Computed values

orthorhombic Si4CN4 (Pna2_1, no. 33), spin polarisation off | r2SCAN meta-GGA | volume 10.6 Å³/atom
tetragonal CrGe3 (P4_2/mnm, no. 136) | r2SCAN meta-GGA | formation energy 0.23 eV/atom